Calculated properties

An O atom (bonded to 3 Ga; 3.31 Å from the defect) at an O vacancy holding one H (charge -1; as H on metal; the missing O was bonded to 3 Ga; nearest metals Ga at 1.6 Å, Ga at 1.9 Å, Ga at 2.1 Å, Ga at 3.2 Å and Ga at 3.4 Å) in non-crystalline Ga$_{2}$O$_{3}$ was studied in LAK on r²SCAN geometries (remark: such values missed their lab check; a learned potential made the glass; metals trap two of the electrons), where its NQCC C_Q for ¹⁷O equals 5.67 MHz. Within HSE06 ΔSCF on r²SCAN+rVV10 geometries, a Cl atom (in Cl3Si; bonded to Si; one of 3 alike) of the adsorbed product of the step Ge-H* + SiCl4 → Ge-SiCl3* + HCl on Ge(100)-(2×1) with the dangling bond of every dimer atom saturated by one H (adsorption density 0.78 nm⁻²) (remark: not checked against measurements; the product may have lower forms) is found to have a Cl 2p3/2 core-electron binding energy shift (ΔCEBE) relative to Cl bound to Si in an isolated SiCl$_{4}$ molecule of -2.41 eV. Rh on Ta's site in Ta2AlC (space group P63/mmc) was studied in DFT (r2SCAN) (remark: not checked against measurements), where its heat of solution of rhodium (references: bulk Rh and bulk Ta) equals 1.60 eV. Within r²SCAN + T-matrix and Boltzmann transport, a Pb atom occupying an In lattice site in bixbyite diindium trioxide (space group Ia-3, cubic) (1 × 10²⁰ cm⁻³ defects in the +1 charge state on C2 indium sites, excluding phonon scattering by free carriers) (remark: this method missed its lab check on dopants that give free carriers; the defect's scattering is probably a little low) is found to have a mean phonon scattering rate at 0.5 THz due solely to defect-induced IFC changes of 0.0024 ns⁻¹, a mean phonon scattering rate at 1 THz due solely to defect-induced IFC changes of 0.037 ns⁻¹, a mean phonon scattering rate at 1.5 THz due solely to defect-induced IFC changes of 0.19 ns⁻¹, a mean phonon scattering rate at 2 THz due solely to defect-induced IFC changes of 0.62 ns⁻¹, a mean phonon scattering rate at 3 THz due solely to defect-induced IFC changes of 4.1 ns⁻¹ and a mean phonon scattering rate at 4 THz due solely to defect-induced IFC changes of 6.9 ns⁻¹. Within DD-r²SCAN + one-dimensional multiphonon theory with HSE06 coupling, the vacancy-Ti pair (V$_{N}$–Ti$_{Si}$) in beta-trisilicon tetranitride (3-coordinate N site, mean N–Si bond length 1.73 Å, spin-only moments 0 μB (charge +3) and 1 μB (charge +2), charge +3 in a higher-lying local minimum) (remark: one charge is never the lowest (negative U); the repulsion is overstated; depends on where the coupling is taken; such values missed their lab check badly, and real capture can be far faster) is found to have a σ$_{p}$ (direct multiphonon, 300 K, q = +2) of 5.4e-24 cm². Zn at the Σ3 (112)[1-10] symmetric tilt grain boundary in bcc W (one solute atom per 0.74 nm²) was studied in DFT (PBEsol) (remark: only its sign in r2SCAN was checked against measurements), where its Rice-Wang change in work of separation per solute atom, solute at its most stable site on either fracture surface (negative if embrittling) equals -1.47 eV. a short-circuited capacitor of wurtzite Al$_{0.67}$Sc$_{0.33}$N (0001) between a Pt(111) bottom electrode and a Pd(111) top electrode (8 cation planes thick, ordered alloy with zigzag chains of the rarer cation, fcc Pt and fcc Pd strained to fit the film, abrupt single-domain model, polarized away from the top interface) was studied in LDA on r²SCAN+rVV10 geometries (remark: not checked against measurements), where its out-of-plane electric field E$_{z}$ inside the film (negative if antiparallel to P) equals 0.4 MV/cm. Within r²SCAN on HSE06 geometries, Al on Si's site next to Mg on Si's site in 4H-SiC (space group P63mc) (4H polytype, charge -1, spin 1, on the hexagonal site of Si and the quasi-cubic site of Si, about Cs symmetry, nucleus: C with 3 Si at 1.82 to 1.84 Å and 1 Mg at 2.08 Å, 3.4 Å from the atom with the most spin, mean of 2 alike) is found to have a Voronoi spin population of the atom of 0.114 electrons.